Calculated properties

[r2SCAN+rVV10] (0001)-oriented α-quartz (SiO₂) with surface fluorine at an areal density of 9.7 atoms/nm², etch step (*O)SiF3 + H(g) → *O• + SiHF3(g) (H• breaking the last Si-O back bond, from the Si side; once the site has reacted with 1 HF), 1.44 nm² slab model (remark: not checked against measurements): adsorption energy of the pre-reaction complex (negative if exothermic) = -0.04 eV, net energy change from isolated reactants to isolated products = 2.09 eV, ΔE (separated reactants → adsorbed products) = 1.60 eV, desorption energy E_des of the volatile product = 0.50 eV